TiN (titanium(III) nitride) (Fm-3m), open ledge along [11-2] on the (111) surface terminated by the N layer, unreconstructed single-layer step, (243) vicinal, 8.9 Å terraces, second-lowest-energy PBEsol edge termination at midway chemical potentials, least-coordinated atom N with 2 neighbours, stoichiometric / PBEsol (remark: the same calculation in r2SCAN+rVV10 missed its lab check; may include a rearrangement that the flat terrace's cell can't make; the unreconstructed terrace may be unstable against steps) / formation energy per step-edge period: 960 meV / ledge energy per unit length: 186.1 meV/Å
WSi2, step along [1-11] on the (110) surface, C11b structure, unreconstructed, one layer high, from the vicinal (4 3 -1) surface with terraces 13.7 Å wide, third lowest-energy edge termination in PBEsol at midway chemical potentials, whose least coordinated atom is W with 5 neighbours, with 1 fewer Si atom per period than the crystal and its terraces would have / RPBE on rescaled PBEsol geometries (remark: the same calculation in r2SCAN+rVV10 missed its lab check) / formation energy per step period at the center of the chemical potential range bounded by the pure elements: 1629 meV / step formation energy β per unit length (chemical potentials halfway between the elemental limits): 356.9 meV/Å / E<sub>step</sub> per period (W-rich, μ_W = μ of pure W): 1398 meV / E<sub>step</sub> per period (Si-rich, μ_Si = μ of pure Si): 1860 meV
Ni (nickel) (Fm-3m), [11-2]-oriented open step edge on the (111) face, vicinal model: unreconstructed (132), single-height steps, terrace width = 4.9 Å / RPBE on rescaled PBEsol geometries (remark: the same calculation in r2SCAN+rVV10 missed its lab check) / formation energy per step-edge period: 705 meV / ledge energy per unit length: 162.1 meV/Å